Simulation summary

## ordered W₀.₅Mo₀.₅S₂, sheet, under an in-plane biaxial strain of -0.75%
r2SCAN results
E_vac − E_CBM: 4.13 eV